DFT results

We ran RPBE on an ordered alloy with Be on 1 of 8 In sites in InP in F-43m, no. 216 (neutral In7BeP8 cell of symmetry F-43m) and found that its lattice constant a<sub>avg</sub> expressed for the parent unit cell is 5.889 Å.